Calculated properties

According to DFT (LDA), Al4PAs2Sb (P-42m) has a polycrystalline transverse sound velocity of 3.260 km/s and a Debye temperature (elastic) of 379.0 K.